Calculated properties

We ran r2SCAN+U+SOC on holes in trigonal Ba2NiPtO6 in P-3m1, #164 (remark: The undoped crystal's own electrons and holes change the coefficient by 10 μV/K or more up to 10¹⁹ per cm³ at 900 K, and the second set's often at heavier doping and lower temperature too. Those values, of which some even have their sign reversed, hang on the gap, and on giving electrons and holes the same relaxation time. HSE06 gives these bands a gap of 2.47 eV; The holes are so heavy that they may hop rather than move in bands, which the calculation assumes) and found that its 600 K Seebeck coefficient when doped to 1e+18 carriers per cubic centimeter is 817 μV/K, its 600 K Seebeck coefficient when doped to 1e+19 carriers per cubic centimeter is 620 μV/K, its 600 K Seebeck coefficient when doped to 1e+20 carriers per cubic centimeter is 421 μV/K and its 600 K Seebeck coefficient when doped to 1e+21 carriers per cubic centimeter is 222 μV/K.